Simulation summary

half-Heusler ScPtSb (F-43m) was studied in HSE06, intrinsic part, bands filled at 300 K, where its intrinsic spin Hall conductivity calculated with HSE06 equals 5 ħ/e S/cm and its HSE06 spin Hall conductivity with spin polarization parallel to the spin current equals 0 ħ/e S/cm.
Hf2GaSb3 (P-4m2) was studied in HSE06, intrinsic part, bands filled at 300 K, where its intrinsic spin Hall conductivity calculated with HSE06 equals -61 ħ/e S/cm and its HSE06 spin Hall conductivity with spin polarization parallel to the spin current equals 90 ħ/e S/cm.
Ag2HgSnTe4 (silver mercury tin telluride) (I-42m) was studied in HSE06, intrinsic part, bands filled at 300 K, where its intrinsic spin Hall conductivity calculated with HSE06 equals -3 ħ/e S/cm and its HSE06 spin Hall conductivity with spin polarization parallel to the spin current equals 2 ħ/e S/cm.